Calculated properties

Si-substituted Pbca ZrO2 (antipolar orthorhombic), Si/(all cations) = 6.25%, epitaxially strained to the (001) plane of the polar phase at +1% biaxial strain, in its own lowest-energy orientation, single Zr30Si2O64 SQS by r2SCAN+rVV10 → effective coordination number (ECN) of Si 4.3, average bond length of Si 1.721 Å, effective coordination number (ECN) of Zr 6.7, average bond length of Zr 2.154 Å, effective coordination number (ECN) of O 3.1, average bond length of O 2.099 Å
monoclinic (P21/c) HfO2 with Si on 6.25% of the cation sites, with the dopants filling adjacent cation planes in turn, normal to the polar phase's b axis, stress-free, Hf30Si2O64 cell by r2SCAN+rVV10 → effective coordination number (ECN) of Si 4.9, average bond length of Si 1.773 Å, effective coordination number (ECN) of Hf 6.5, average bond length of Hf 2.113 Å, effective coordination number (ECN) of O 3.1, average bond length of O 2.074 Å
m-phase Hf0.5Zr0.5O2 (P21/c) with a silicon content of 3.12% of all cations, unstressed, disorder represented by a single Zr16Hf15SiO64 quasirandom cell by r2SCAN+rVV10 → effective coordination number (ECN) of Si 4.9, average bond length of Si 1.786 Å, effective coordination number (ECN) of Hf 6.7, average bond length of Hf 2.124 Å, effective coordination number (ECN) of Zr 6.6, average bond length of Zr 2.131 Å
m-phase HfO2 (P21/c) with a silicon content of 12.5% of all cations, unstressed, disorder represented by a single Hf28Si4O64 quasirandom cell by r2SCAN+rVV10 (remark: the monoclinic phase is strongly distorted) → effective coordination number (ECN) of Si 4.4, average bond length of Si 1.704 Å, effective coordination number (ECN) of Hf 6.3, average bond length of Hf 2.109 Å, effective coordination number (ECN) of O 2.7, average bond length of O 2.011 Å
m-phase Hf0.5Zr0.5O2 (P21/c) with a silicon content of 6.25% of all cations, epitaxially strained to the (111) plane of the polar phase at +1% biaxial strain, in its own lowest-energy orientation, single Hf15Zr15Si2O64 SQS by r2SCAN+rVV10 (remark: the monoclinic phase is strongly distorted) → effective coordination number (ECN) of Si 4.8, average bond length of Si 1.742 Å, effective coordination number (ECN) of Hf 6.0, average bond length of Hf 2.106 Å, effective coordination number (ECN) of Zr 6.1, average bond length of Zr 2.127 Å